Simulation summary

monoclinic ordered Li4Sr1.5Ca1.5Si2N6 (No. 3) by r2SCAN meta-GGA => volume 11.6 Å³ per atom
monoclinic Fe3CoB8 (No. 6), dilute-limit Cu incorporation by r2SCAN meta-GGA => heat of solution of Cu 1.91 eV, heat of solution of Cu at saturation 1.91 eV, change of volume by one atom of Cu 3.2 Å³, excess of the heat at saturation over that from the element 0.00 eV
orthorhombic Hf3N4 (No. 62) by r2SCAN meta-GGA => shear modulus 108 GPa, Young's modulus 278 GPa
L21 Ni2MnSi by r2SCAN meta-GGA => largest atomic moment 3.58 μB, magnetisation 1.10 T, size of the spin polarisation at Fermi level 23 %, lead of parallel spins over the best other order 71.7 meV per magnetic atom
Hf7Zr8WO32 (I-42m) by r2SCAN meta-GGA => formation energy -3.60 eV per atom
Fe4Ni5Pt3 (Cmm2), neutral Fe vacancy by r2SCAN meta-GGA => change of the net moment by a vacancy -2.62 μB
monoclinic V47CrGa15BC16 (No. 6) by r2SCAN meta-GGA => formation energy -0.48 eV per atom
Zr2WOs3 (R-3m), (12-32) surface by r2SCAN meta-GGA => surface energy 2.88 J/m²